Calculations on amorphous Sn50Zn50 oxide with r2SCAN with HSE06's shift (remark: a learned potential made the glass) yield an optical constant n at 633 nm of 2.072.